Calculated properties

Crystal	System	Method	Remark	Result
OH-terminated amorphous InGaZnO4 (6.9 OH nm⁻²)	Cl atom (bonded to Ga of the surface) of reacted Si2Cl6 (split into Cl5Si2 (on O) and Cl (on Ga)), adsorbed at an areal density of 0.86/nm²	r2SCAN+rVV10	one small patch, and a learned potential made the glass; the surface is metastable, as it has a lower form; other products may be lower	chlorine–gallium bond distance to the surface 2.19 Å; vertical position with respect to the top non-H surface atom prior to adsorption 0.9 Å
reactant complex of the gas-phase reaction Al(CH3CH(CH3)O)(CH3)2 + Si(OCH3)(OSiH3)3 → Al(CH3CH(CH3)O)(CH3O)(CH3) + Si(CH3)(OSiH3)3	singlet; second reactant: a molecular model of a methoxy group; surface modeled: silica	r2SCAN-D4//ωB97X-D3(BJ)	not checked against measurements	enthalpy minus the summed enthalpies of the isolated reactants, all at 298 K -97.0 kJ mol⁻¹
the gas-phase dissociative ionization e⁻ + HCHO → CH2 + O⁺ + 2 e⁻	-	PBE0-D3(BJ)//ωB97X-D3(BJ)	not checked against measurements	thermodynamic threshold (T = 0 K) 21.31 eV
CN on Mo(111)	simulation cell of 1.2 nm² in the surface plane	rev-vdW-DF2	the surface itself rearranges	surface work function at 11.6 adsorbates/nm² 7.89 eV; layer-averaged Bader charge of the adsorbates at a surface density of 11.6 nm⁻² -1.07 e; surface work function at 15.0 adsorbates/nm² 7.76 eV; layer-averaged Bader charge of the adsorbates at a surface density of 15.0 nm⁻² -0.99 e
*Mo(NH2)F2 + *H → *Mo(NH2)F + *HF over Mo/N-terminated β-phase Mo2N(001)	-	harmonic transition-state theory on r2SCAN+rVV10//rev-vdW-DF2	the same calculation in rev-vdW-DF2 missed its lab check on barriers	log10 of the forward rate constant in site⁻¹ s⁻¹ at 200 °C and unit coverages -4.9; log10 of the forward rate constant in site⁻¹ s⁻¹ at 300 °C and unit coverages -1.7; log10 of the forward rate constant in site⁻¹ s⁻¹ at 400 °C and unit coverages 0.5; log10(k_rev/s⁻¹) at 300 °C, per site at unit coverages 12.5
gas-phase oxidative addition Rh(C2H4)2(acac) + NH3 → RhH(C2H4)2(acac)(NH2)	acac: acetylacetonate	ωB97X-D3(BJ)	-	Hirshfeld atomic charge on rhodium in reactant 1 0.36 e; length of the reacting N–H bond in the second reactant 1.01 Å; MBO(N–H) for the reacting bond in the second reactant 1.00; Hirshfeld charge of the nitrogen atom in the second reactant -0.33 e
the gas-phase dissociation Si(nPr)(OMe) → Si(OMe) + nPr	-	B2GP-PLYP-D3(BJ)//ωB97X-D3(BJ)	not checked against measurements	BDE at 0 K 2.90 eV
lone platinum atom on a free-standing one-layer 1T-PtSe2 membrane with one missing Se atom in the top face	-	HSE06+rVV10 on r2SCAN+rVV10 geometries	not checked against measurements	energy barrier for penetration through the sheet from above, measured from the landing site 2.95 eV; bottom-to-top penetration barrier (E_b) from the as-landed adsorbed state 0.72 eV
gaseous RuBr2(CO)	name: dibromo(carbonyl)ruthenium	PBE0-D3(BJ)//ωB97X-D3(BJ)	the singlet is spin-contaminated, so the true gap may differ much	singlet energy relative to the triplet (without ZPE) 0.26 eV
OH-terminated amorphous Al2O3 (7.2 OH nm⁻²)	W atom (bonded to O and 4 Cl, and to O of the surface) of intact adsorbed WOCl4, adsorbed at an areal density of 0.90/nm²	PBEsol ΔSCF on r2SCAN+rVV10 geometries	its lab check passed, but had no case like this; one small patch, and a learned potential made the glass; the surface is metastable, as it has a lower form; its calibration, in a metal, may not carry over; a bond of the surface opens; less sure, as electrons probably drifted into a level that the hole pulls down; functionals disagree widely; less sure for a transition metal in a compound	W 4f7/2 core ionization energy (relative to the vacuum level of the surface with no adsorbate, calibrated using one experimental peak) 40.43 eV
amorphous In-Ga-Zn oxide (In:Ga:Zn = 2:1:1)	O atom (bonded to 3 In and 1 Zn; 2.79 Å from the defect) at interstitial H (charge -1; as H on metal; nearest metals Zn at 1.6 Å, Ga at 1.8 Å, In at 3.0 Å, In at 3.2 Å and Zn at 3.3 Å)	LAK on r2SCAN geometries	such values missed their lab check; a learned potential made the glass; usually not the lowest form at this charge	NQCC C_Q for ¹⁷O 2.61 MHz
bare monoclinic WO3(001)	ordered monolayer of the thiol C2H6S (R-SH → RS* + H*, R = ethyl, H* on a surface anion), 3.69 molecules per nm², 2 per cell	rev-vdW-DF2	not checked against measurements; protons moved, so the layer isn't quite the equation's product	energy change per molecule on reaction of the gas with the uncoated surface (negative if energy is released) -1.10 eV; monolayer formation energy per unit area from the uncoated surface and the gas (negative if favourable) -4.1 eV/nm²
an isolated pair of neutral Be and Cu atoms	lowest electronic state found, relative to the separate atoms	scalar-relativistic Hartree-Fock	not checked against measurements	energy relative to the separated atoms at R = 1.4 Å 4.105 eV; energy relative to the separated atoms at R = 1.5 Å 2.712 eV; energy relative to the separated atoms at R = 1.6 Å 1.720 eV; energy relative to the separated atoms at R = 1.8 Å 0.530 eV
amorphous Si3N4 with 4.3×10¹⁴ cm⁻² NH2 and 4.3×10¹⁴ cm⁻² NH	tricarbonyl(trimethylenemethane)ruthenium adsorbed on a full inhibitor layer of hexafluoroacetylacetone (enol) (bound by Hhfac + NH2* → C5HO2F6* + NH3; 1.7 per nm²), supercell area 1.16 nm², p_gas = 10 Pa	transition-state theory on r2SCAN+rVV10	not checked against measurements; one patch of a glass that a learned potential made; the slab has a lower form; with estimated vibrations	log10 of the equilibrium site occupancy (fraction of sites) by the intact molecule at 250 °C, neglecting reactions -9.1
the gas-phase dissociation GeF2Br⁺ → GeFBr + F⁺	-	ωB97M-V//ωB97X-D3(BJ)	not checked against measurements	ΔE of dissociation at 0 K 11.29 eV
W_6 cluster on 1L-MoS2	lowest-energy structure found, unreacted with the surface	GGA-PBEsol	the same calculation in r2SCAN+rVV10 missed its lab check; rests on an intact structure that is metastable against reacting with the surface	energy gain per atom on clustering of isolated adatoms (positive if clustering is favourable) 3.55 eV; E_detach (one atom to an isolated adatom) 5.01 eV; E_form per atom (vs. bulk metal) 3.04 eV; energy released per atom on forming the adsorbed cluster from free gas-phase atoms (positive if exothermic) 6.10 eV; splitting energy into 3-atom + 3-atom adsorbed clusters 7.64 eV